Relaxed structures from a DFT study of the CsCl-type NiAl(110) / 7 atomic planes of N-terminated rock-salt TaN(111) / CsCl-type NiAl(110) junction

They can include metastable forms and reference structures, such as a clean host or a free molecule. Learned potentials proposed many of the starting structures, and made any amorphous part.

The stack (Al80N44Ni80Ta33), relaxed in r2SCAN under constraints:
237
Lattice="8.1417 0 0 0.1958 11.368 0 0 0 40" pbc="T T F"
Ni 3.788 0.775 5.141
Ni 7.859 0.775 5.141
Al 1.777 2.196 5.141
Al 5.848 2.196 5.141
Ni 3.837 3.617 5.141
Ni 7.908 3.617 5.141
Al 1.826 5.038 5.141
Al 5.897 5.038 5.141
Ni 3.886 6.459 5.141
Ni 7.957 6.459 5.141
Al 1.875 7.88 5.141
Al 5.946 7.88 5.141
Ni 3.935 9.301 5.141
Ni 8.006 9.301 5.141
Al 1.924 10.722 5.141
Al 5.995 10.722 5.141
Ni 1.753 0.775 7.171
Ni 5.824 0.775 7.171
Al 3.813 2.196 7.171
Al 7.884 2.196 7.171
Ni 1.802 3.617 7.171
Ni 5.873 3.617 7.171
Al 3.862 5.038 7.171
Al 7.933 5.038 7.171
Ni 1.851 6.459 7.171
Ni 5.922 6.459 7.171
Al 3.911 7.88 7.171
Al 7.981 7.88 7.171
Ni 1.9 9.301 7.171
Ni 5.971 9.301 7.171
Al 3.96 10.722 7.171
Al 8.03 10.722 7.171
Ni 3.791 0.775 9.198
Ni 7.864 0.781 9.201
Al 1.78 2.195 9.195
Al 5.853 2.195 9.198
Ni 3.84 3.613 9.197
Ni 7.912 3.615 9.206
Al 1.829 5.038 9.195
Al 5.901 5.035 9.195
Ni 3.89 6.459 9.193
Ni 7.959 6.453 9.202
Al 1.877 7.882 9.194
Al 5.951 7.882 9.194
Ni 3.939 9.304 9.195
Ni 8.007 9.303 9.191
Al 1.926 10.721 9.193
Al 6 10.726 9.195
Ni 1.757 0.772 11.21
Ni 5.836 0.779 11.224
Al 3.82 2.195 11.234
Al 7.89 2.196 11.249
Ni 1.807 3.614 11.205
Ni 5.882 3.613 11.208
Al 3.867 5.031 11.222
Al 7.939 5.039 11.245
Ni 1.854 6.461 11.211
Ni 5.933 6.455 11.206
Al 3.916 7.881 11.214
Al 7.988 7.878 11.22
Ni 1.891 9.304 11.216
Ni 5.994 9.309 11.212
Al 3.968 10.727 11.224
Al 8.036 10.726 11.222
Ni 3.89 6.448 13.132
Ni 3.946 9.304 13.124
Ni 3.795 0.78 13.167
Ni 7.868 0.751 13.168
Ni 3.837 3.615 13.154
Ni 7.915 3.624 13.172
Ni 7.961 6.484 13.163
Ni 8.004 9.302 13.239
Al 1.777 2.194 13.323
Al 1.829 5.04 13.318
Al 5.897 5.04 13.329
Al 1.901 7.879 13.312
Al 5.929 7.883 13.289
Al 1.948 10.711 13.318
Al 5.986 10.723 13.33
Al 5.859 2.205 13.354
Ta 7.996 9.365 15.658
N 1.621 9.725 16.336
N 7.557 7.652 16.44
N 6.813 10.749 16.425
N 3.708 0.433 16.546
N 3.01 3.526 16.498
N 8.16 4.522 16.535
N 5.273 5.58 16.544
N 2.293 6.657 16.457
N 4.626 8.602 16.473
N 0.78 1.443 16.642
N 6.01 2.439 16.571
Ta 4.116 2.164 17.302
Ta 3.373 5.41 17.342
Ta 5.876 7.359 17.316
Ta 7.145 0.981 17.385
Ta 1.186 3.259 17.42
Ta 6.402 4.221 17.353
Ta 2.14 11.287 17.409
Ta 2.821 8.451 17.546
Ta 4.988 10.278 17.533
Ta 0.631 6.273 17.694
N 5.553 0.719 18.811
N 2.643 1.815 18.794
N 4.87 3.721 18.778
N 1.963 4.71 18.781
N 6.89 5.968 18.848
N 4.045 6.853 18.8
N 1.03 7.994 18.836
N 6.203 9.024 18.794
N 3.323 10.295 18.833
N 7.75 2.871 18.887
N 0.504 11.248 18.92
Ta 4.335 8.678 19.89
Ta 1.633 9.633 19.897
Ta 0.152 4.714 19.976
Ta 2.17 6.53 19.988
Ta 7.363 7.894 20.093
Ta 6.876 10.65 20.131
Ta 3.847 0.603 20.188
Ta 1.031 1.566 20.19
Ta 5.952 2.44 20.175
Ta 3.185 3.52 20.173
Ta 5.177 5.385 20.16
N 7.337 1.149 21.237
N 5.629 7.34 21.232
N 4.999 10.327 21.2
N 2.045 0.016 21.328
N 0.428 6.414 21.292
N 2.751 8.322 21.275
N 1.256 3.359 21.374
N 6.592 4.189 21.362
N 3.414 5.371 21.408
N 8.237 9.395 21.365
N 4.356 2.065 21.513
Ta 6.33 9.143 22.442
Ta 4.715 3.851 22.524
Ta 2.489 1.845 22.558
Ta 0.314 11.123 22.646
Ta 3.441 10.246 22.742
Ta 7.591 2.774 22.755
Ta 1.919 4.795 22.801
Ta 7.062 5.889 22.778
Ta 4.119 7.011 22.799
Ta 1.122 8.075 22.808
N 7.471 7.667 23.533
N 4.497 8.758 23.546
N 0.724 1.473 23.55
N 8.219 4.582 23.628
N 5.272 5.646 23.575
N 2.294 6.671 23.581
N 1.671 9.775 23.576
N 5.952 2.5 23.722
N 6.799 10.778 23.664
N 3.639 0.476 23.802
N 3.03 3.561 23.865
Ta 5.42 0.769 24.465
Al 3.224 3.528 25.869
Al 3.172 0.716 26.6
Al 3.295 6.379 26.647
Ni 5.247 2.107 26.73
Al 7.33 3.56 26.651
Al 7.393 6.386 26.671
Al 3.398 9.247 26.656
Al 7.421 9.247 26.668
Al 7.364 0.735 26.76
Ni 1.235 2.2 26.809
Ni 1.278 4.928 26.801
Ni 5.277 4.92 26.756
Ni 1.305 7.831 26.831
Ni 5.373 7.802 26.816
Ni 1.368 10.624 26.844
Ni 5.457 10.776 26.786
Al 1.198 0.731 28.734
Ni 3.252 2.163 28.718
Al 1.237 3.562 28.746
Al 5.298 3.559 28.709
Ni 3.292 4.946 28.734
Al 1.286 6.385 28.728
Al 5.345 6.375 28.708
Al 5.404 9.246 28.719
Ni 3.407 10.688 28.743
Al 5.256 0.742 28.759
Ni 7.312 2.162 28.773
Ni 7.36 4.973 28.767
Ni 3.348 7.81 28.75
Ni 7.405 7.804 28.764
Al 1.336 9.235 28.757
Ni 7.457 10.664 28.772
Ni 5.377 7.814 30.749
Al 3.23 0.73 30.756
Al 7.298 0.72 30.775
Ni 1.22 2.14 30.769
Ni 5.29 2.15 30.767
Al 3.277 3.556 30.761
Al 7.347 3.563 30.779
Ni 1.268 4.98 30.773
Ni 5.334 4.977 30.753
Al 3.325 6.388 30.753
Al 7.393 6.398 30.771
Ni 1.319 7.812 30.764
Al 3.375 9.245 30.761
Al 7.442 9.238 30.772
Ni 1.366 10.672 30.759
Ni 5.431 10.665 30.763
Al 1.194 0.717 32.79
Al 5.264 0.717 32.79
Ni 3.253 2.138 32.79
Ni 7.324 2.138 32.79
Al 1.243 3.559 32.79
Al 5.313 3.559 32.79
Ni 3.302 4.98 32.79
Ni 7.373 4.98 32.79
Al 1.292 6.401 32.79
Al 5.362 6.401 32.79
Ni 3.351 7.822 32.79
Ni 7.422 7.822 32.79
Al 1.341 9.243 32.79
Al 5.411 9.243 32.79
Ni 3.4 10.664 32.79
Ni 7.471 10.664 32.79
Al 3.228 0.717 34.82
Al 7.299 0.717 34.82
Ni 1.218 2.138 34.82
Ni 5.288 2.138 34.82
Al 3.277 3.559 34.82
Al 7.348 3.559 34.82
Ni 1.267 4.98 34.82
Ni 5.337 4.98 34.82
Al 3.326 6.401 34.82
Al 7.397 6.401 34.82
Ni 1.316 7.822 34.82
Ni 5.386 7.822 34.82
Al 3.375 9.243 34.82
Al 7.446 9.243 34.82
Ni 1.365 10.664 34.82
Ni 5.435 10.664 34.82

The stack (Al80N44Ni80Ta33), relaxed in r2SCAN under constraints:
237
Lattice="8.1417 0 0 0.1958 11.368 0 0 0 40" pbc="T T F"
Ni 4.069 1.344 4.832
Ni 8.14 1.344 4.832
Al 2.058 2.765 4.832
Al 6.129 2.765 4.832
Ni 4.118 4.186 4.832
Ni 8.189 4.186 4.832
Al 2.107 5.607 4.832
Al 6.178 5.607 4.832
Ni 4.167 7.028 4.832
Ni 8.238 7.028 4.832
Al 2.156 8.449 4.832
Al 6.227 8.449 4.832
Ni 4.216 9.87 4.832
Ni 8.287 9.87 4.832
Al 2.205 11.291 4.832
Al 6.276 11.291 4.832
Ni 2.034 1.344 6.862
Ni 6.105 1.344 6.862
Al 4.094 2.765 6.862
Al 8.165 2.765 6.862
Ni 2.083 4.186 6.862
Ni 6.154 4.186 6.862
Al 4.143 5.607 6.862
Al 8.214 5.607 6.862
Ni 2.132 7.028 6.862
Ni 6.203 7.028 6.862
Al 4.192 8.449 6.862
Al 8.263 8.449 6.862
Ni 2.181 9.87 6.862
Ni 6.252 9.87 6.862
Al 4.241 11.291 6.862
Al 8.312 11.291 6.862
Ni 4.063 1.336 8.872
Ni 8.127 1.331 8.883
Al 2.055 2.758 8.88
Al 6.13 2.762 8.887
Ni 4.124 4.185 8.878
Ni 8.191 4.187 8.886
Al 2.109 5.615 8.884
Al 6.18 5.609 8.89
Ni 4.17 7.037 8.892
Ni 8.237 7.038 8.891
Al 2.157 8.455 8.893
Al 6.225 8.453 8.898
Ni 4.218 9.869 8.887
Ni 8.282 9.872 8.874
Al 2.202 11.283 8.89
Al 6.273 11.29 8.898
Ni 2.04 1.321 10.914
Ni 6.114 1.352 10.936
Al 4.098 2.749 10.893
Al 8.169 2.759 10.904
Ni 2.078 4.188 10.885
Ni 6.166 4.176 10.909
Al 4.143 5.595 10.913
Al 8.215 5.617 10.922
Ni 2.137 7.045 10.917
Ni 6.199 7.025 10.928
Al 4.192 8.464 10.943
Al 8.258 8.453 10.923
Ni 2.178 9.867 10.932
Ni 6.247 9.879 10.936
Al 4.247 11.301 10.919
Al 8.311 11.286 10.934
Ni 4.159 6.988 12.84
Ni 8.162 1.379 12.887
Al 2.055 2.767 12.875
Ni 4.128 4.114 12.855
Ni 8.178 4.178 12.926
Ni 8.242 7.036 12.871
Ni 4.124 1.379 12.98
Al 6.147 2.786 13.047
Al 2.122 5.589 12.964
Al 6.162 5.583 13.006
Al 6.184 8.443 12.988
Al 2.182 8.463 13.02
Ni 8.262 9.834 12.956
Ni 4.226 9.971 12.962
Al 2.177 11.281 12.987
Al 6.329 11.324 13.001
Ta 3.72 2.631 15.241
Ta 0.533 3.66 15.294
Ta 4.479 10.809 15.307
Ta 7.695 9.824 15.368
N 6.338 11.211 15.793
N 3.123 0.91 15.929
N 2.387 4.024 15.931
N 0.214 1.913 16.032
N 5.459 2.956 16.043
N 7.04 8.126 16.135
N 7.64 5.078 16.195
N 1.831 7.062 16.244
N 4.1 9.125 16.18
N 1.26 10.155 16.173
N 4.75 6.028 16.31
Ta 2.911 5.612 16.972
Ta 5.848 4.577 17.055
Ta 8.153 6.808 17.072
Ta 1.369 0.699 17.168
Ta 6.67 1.497 17.265
Ta 5.221 7.897 17.275
Ta 2.347 8.875 17.284
N 7.813 0.028 18.305
N 7.083 3.264 18.44
N 3.51 7.351 18.446
N 4.954 1.213 18.517
N 2.096 2.127 18.478
N 4.289 4.42 18.532
N 1.369 5.426 18.542
N 6.554 6.401 18.469
N 0.721 8.349 18.523
N 2.863 10.547 18.518
N 5.888 9.354 18.619
Ta 0.229 1.849 19.509
Ta 2.367 3.848 19.519
Ta 0.973 10.229 19.611
Ta 6.336 11.225 19.599
Ta 3.354 0.733 19.697
Ta 7.752 4.823 19.73
Ta 4.076 9.081 19.741
Ta 5.427 2.947 19.843
Ta 4.77 6.241 19.761
Ta 7.227 8.159 19.756
Ta 2.025 7.085 19.951
N 3.593 2.616 20.849
N 3.084 5.54 20.817
N 8.159 6.653 20.776
N 1.415 0.486 20.886
N 6.712 1.445 20.859
N 0.821 3.496 20.877
N 5.985 4.843 20.938
N 2.237 8.876 20.908
N 4.674 10.858 20.939
N 5.389 7.778 20.972
N 7.494 9.898 20.956
Ta 7.146 3.207 22.018
Ta 5.687 9.469 22.128
Ta 2.931 10.335 22.149
Ta 4.3 4.291 22.155
Ta 2.034 2.233 22.328
Ta 7.831 0.132 22.418
Ta 6.69 6.333 22.387
N 0.269 1.845 23.136
N 3.144 0.839 23.201
N 5.441 2.92 23.207
N 4.872 5.977 23.221
N 2.531 3.887 23.305
N 7.731 4.945 23.263
N 7.069 8.08 23.314
N 4.044 9.09 23.332
N 1.123 10.198 23.283
N 6.315 11.211 23.349
N 1.917 6.988 23.903
Ta 4.877 1.237 23.975
Ta 3.873 7.348 24.149
Ta 0.616 8.546 24.13
Ta 1.272 5.096 24.164
Al 6.633 0.048 26.383
Al 2.492 0.079 26.393
Ni 4.618 1.462 26.429
Al 2.594 2.922 26.402
Al 6.666 2.923 26.391
Al 6.681 5.761 26.425
Al 6.679 8.557 26.386
Ni 0.606 9.859 26.427
Ni 0.615 4.394 26.468
Ni 4.643 7.204 26.501
Ni 0.522 1.527 26.561
Ni 4.66 4.326 26.582
Al 2.671 5.755 26.62
Ni 0.574 7.169 26.573
Al 2.67 8.638 26.58
Ni 4.711 10.045 26.563
Al 0.48 0.056 28.448
Al 4.569 0.081 28.497
Ni 2.553 1.484 28.489
Ni 6.623 1.489 28.482
Al 0.544 2.914 28.496
Al 4.618 2.896 28.491
Ni 6.68 4.33 28.485
Al 0.581 5.744 28.539
Al 4.665 5.746 28.533
Ni 6.687 7.179 28.514
Al 0.62 8.6 28.529
Al 4.7 8.615 28.528
Ni 6.761 10.009 28.476
Ni 2.691 10.061 28.537
Ni 2.601 4.29 28.555
Ni 2.635 7.188 28.56
Al 2.532 0.082 30.541
Al 6.605 0.07 30.52
Ni 0.51 1.481 30.523
Al 2.579 2.893 30.546
Al 6.654 2.909 30.525
Ni 4.64 4.316 30.544
Al 6.7 5.748 30.536
Al 6.751 8.601 30.537
Ni 0.671 10.034 30.542
Ni 4.75 10.032 30.55
Ni 4.6 1.491 30.551
Ni 0.572 4.319 30.559
Al 2.632 5.747 30.554
Ni 0.621 7.178 30.552
Ni 4.695 7.178 30.553
Al 2.68 8.609 30.553
Al 0.5 0.069 32.567
Al 4.571 0.069 32.567
Ni 2.559 1.49 32.567
Ni 6.63 1.49 32.567
Al 0.549 2.911 32.567
Al 4.619 2.911 32.567
Ni 2.608 4.332 32.567
Ni 6.679 4.332 32.567
Al 0.598 5.753 32.567
Al 4.668 5.753 32.567
Ni 2.657 7.174 32.567
Ni 6.728 7.174 32.567
Al 0.647 8.595 32.567
Al 4.717 8.595 32.567
Ni 2.706 10.016 32.567
Ni 6.777 10.016 32.567
Al 2.535 0.069 34.597
Al 6.606 0.069 34.597
Ni 0.524 1.49 34.597
Ni 4.594 1.49 34.597
Al 2.583 2.911 34.597
Al 6.654 2.911 34.597
Ni 0.573 4.332 34.597
Ni 4.643 4.332 34.597
Al 2.632 5.753 34.597
Al 6.703 5.753 34.597
Ni 0.622 7.174 34.597
Ni 4.692 7.174 34.597
Al 2.681 8.595 34.597
Al 6.752 8.595 34.597
Ni 0.671 10.016 34.597
Ni 4.741 10.016 34.597

The stack (Al80N44Ni80Ta33), relaxed in r2SCAN under constraints:
237
Lattice="8.1417 0 0 0.1958 11.368 0 0 0 40" pbc="T T F"
Al 2.827 0.112 4.83
Al 6.898 0.112 4.83
Ni 0.816 1.533 4.83
Ni 4.887 1.533 4.83
Al 2.876 2.954 4.83
Al 6.947 2.954 4.83
Ni 0.865 4.375 4.83
Ni 4.936 4.375 4.83
Al 2.925 5.796 4.83
Al 6.996 5.796 4.83
Ni 0.914 7.217 4.83
Ni 4.985 7.217 4.83
Al 2.974 8.638 4.83
Al 7.045 8.638 4.83
Ni 0.963 10.059 4.83
Ni 5.034 10.059 4.83
Al 0.791 0.112 6.86
Al 4.862 0.112 6.86
Ni 2.851 1.533 6.86
Ni 6.922 1.533 6.86
Al 0.84 2.954 6.86
Al 4.911 2.954 6.86
Ni 2.9 4.375 6.86
Ni 6.971 4.375 6.86
Al 0.889 5.796 6.86
Al 4.96 5.796 6.86
Ni 2.949 7.217 6.86
Ni 7.02 7.217 6.86
Al 0.938 8.638 6.86
Al 5.009 8.638 6.86
Ni 2.998 10.059 6.86
Ni 7.069 10.059 6.86
Al 2.827 0.106 8.894
Al 6.891 0.107 8.883
Ni 0.812 1.523 8.89
Ni 4.891 1.526 8.897
Al 2.876 2.948 8.89
Al 6.945 2.954 8.885
Ni 0.864 4.362 8.87
Ni 4.934 4.365 8.906
Al 2.928 5.797 8.884
Al 6.994 5.804 8.865
Ni 0.922 7.239 8.855
Ni 4.982 7.222 8.885
Al 2.975 8.644 8.896
Al 7.04 8.638 8.879
Ni 0.957 10.066 8.885
Ni 5.029 10.065 8.892
Al 0.901 5.836 10.844
Al 0.784 0.102 10.945
Ni 2.847 1.508 10.915
Ni 6.921 1.516 10.902
Al 0.837 2.937 10.922
Al 4.898 2.934 10.945
Ni 2.878 4.372 10.913
Ni 6.977 4.421 10.88
Al 4.95 5.793 10.924
Ni 2.969 7.226 10.926
Ni 7.019 7.216 10.895
Al 5.002 8.633 10.924
Al 0.944 8.652 10.92
Ni 7.043 10.046 10.899
Ni 2.978 10.056 10.942
Al 4.853 0.112 10.979
Al 7.007 3.047 12.839
Ni 0.859 4.516 12.84
Ni 0.951 7.198 12.83
Al 6.821 0.096 12.907
Al 2.773 2.927 12.93
Ni 4.918 4.365 12.89
Al 7.094 8.6 12.904
Al 2.896 0.089 12.956
Ni 0.714 1.424 13.037
Al 2.955 5.782 13.013
Al 6.979 5.814 12.994
Ni 4.993 7.205 12.976
Al 2.966 8.618 13.014
Ni 5.082 9.923 13.048
Ni 0.94 10.059 13.033
Ni 4.998 1.705 13.161
Ta 4.823 11.111 15.248
Ta 6.89 1.877 15.28
Ta 4.038 3.039 15.348
Ta 1.014 4.126 15.255
Ta 7.94 9.944 15.338
Ta 1.766 0.813 15.375
Ta 5.466 7.968 15.355
N 6.509 0.054 15.9
N 0.561 2.302 15.936
N 7.304 8.251 16.046
N 3.535 1.284 16.07
N 5.819 3.33 16.099
N 2.774 4.436 16.058
N 8.022 5.4 16.213
N 4.358 9.391 16.175
N 5.003 6.342 16.3
N 1.458 10.46 16.274
N 2.181 7.477 16.374
Ta 6.298 4.953 17.148
Ta 3.252 6.056 17.227
Ta 2.683 9.232 17.265
Ta 0.376 7.062 17.385
N 6.752 6.666 18.505
N 7.253 3.866 18.577
N 4.545 4.718 18.598
N 1.636 5.733 18.638
N 3.702 7.632 18.738
N 1.015 8.677 18.668
N 5.204 1.463 18.828
N 6.087 9.752 18.807
N 3.183 10.65 18.763
N 0.083 0.348 18.871
N 2.368 2.435 18.869
Ta 6.449 0.1 19.618
Ta 5.685 3.151 19.681
Ta 2.718 4.164 19.68
Ta 7.295 8.394 19.668
Ta 3.528 0.842 19.835
Ta 8.035 5.254 19.763
Ta 5.187 6.455 19.814
Ta 0.755 1.926 19.897
Ta 4.419 9.304 19.941
Ta 1.331 10.293 20.04
Ta 2.197 7.257 20.247
N 6.997 2.079 20.832
N 0.968 3.838 20.838
N 1.811 0.703 20.918
N 4.076 3.159 20.918
N 0.256 6.988 20.904
N 6.271 5.008 21.021
N 3.381 5.875 20.993
N 2.633 8.994 20.976
N 7.738 10.099 21.034
N 4.994 11.086 21.029
N 5.697 8.032 21.13
Ta 6.106 9.804 22.254
Ta 7.616 3.389 22.358
Ta 4.384 4.52 22.404
Ta 6.882 6.729 22.458
N 5.808 3.285 23.254
N 7.975 5.225 23.276
N 2.765 4.26 23.431
N 5.13 6.257 23.351
N 6.474 0.094 23.518
N 0.552 2.213 23.481
N 7.354 8.349 23.464
N 4.453 9.307 23.507
N 3.603 1.099 23.6
N 1.421 10.374 23.691
N 2.144 7.169 24.085
Ta 5.379 1.62 24.177
Ta 2.35 2.478 24.315
Ta 4.077 7.583 24.338
Ta 3.299 10.678 24.341
Ta 0.064 0.444 24.389
Ta 1.395 5.338 24.387
Ta 0.824 8.661 24.502
Ni 4.291 2.329 26.531
Ni 0.261 2.388 26.624
Al 6.36 3.774 26.585
Al 6.462 6.62 26.614
Al 6.466 9.444 26.623
Al 2.184 0.89 26.655
Al 6.381 0.927 26.684
Al 2.312 3.819 26.7
Ni 0.302 5.257 26.728
Ni 4.374 5.288 26.727
Ni 4.497 7.985 26.727
Ni 0.358 10.73 26.701
Ni 4.482 10.896 26.667
Al 2.36 6.668 26.79
Ni 0.322 8.042 26.84
Al 2.475 9.428 26.755
Al 4.359 3.767 28.649
Al 0.223 0.937 28.678
Al 4.302 0.952 28.668
Ni 2.305 2.346 28.706
Ni 6.363 2.366 28.686
Al 0.275 3.756 28.688
Ni 6.413 5.189 28.676
Ni 6.461 8.024 28.719
Al 4.457 9.467 28.723
Ni 2.427 10.893 28.732
Ni 6.484 10.881 28.711
Ni 2.341 5.174 28.762
Al 0.327 6.596 28.787
Al 4.41 6.605 28.755
Ni 2.4 8.047 28.774
Al 0.374 9.469 28.79
Al 2.27 0.937 30.75
Al 6.341 0.943 30.735
Ni 4.33 2.354 30.729
Al 6.39 3.771 30.73
Ni 4.378 5.168 30.744
Ni 4.485 10.9 30.737
Ni 0.261 2.352 30.751
Al 2.322 3.759 30.754
Ni 0.313 5.168 30.772
Al 2.373 6.612 30.772
Al 6.436 6.601 30.752
Ni 0.348 8.035 30.781
Ni 4.438 8.042 30.763
Al 2.42 9.469 30.768
Al 6.484 9.461 30.753
Ni 0.399 10.904 30.773
Al 0.238 0.931 32.779
Al 4.309 0.931 32.779
Ni 2.298 2.352 32.779
Ni 6.369 2.352 32.779
Al 0.287 3.773 32.779
Al 4.358 3.773 32.779
Ni 2.347 5.194 32.779
Ni 6.418 5.194 32.779
Al 0.336 6.615 32.779
Al 4.407 6.615 32.779
Ni 2.396 8.036 32.779
Ni 6.467 8.036 32.779
Al 0.385 9.457 32.779
Al 4.456 9.457 32.779
Ni 2.445 10.878 32.779
Ni 6.516 10.878 32.779
Al 2.273 0.931 34.809
Al 6.344 0.931 34.809
Ni 0.262 2.352 34.809
Ni 4.333 2.352 34.809
Al 2.322 3.773 34.809
Al 6.393 3.773 34.809
Ni 0.311 5.194 34.809
Ni 4.382 5.194 34.809
Al 2.371 6.615 34.809
Al 6.442 6.615 34.809
Ni 0.36 8.036 34.809
Ni 4.431 8.036 34.809
Al 2.42 9.457 34.809
Al 6.491 9.457 34.809
Ni 0.409 10.878 34.809
Ni 4.48 10.878 34.809
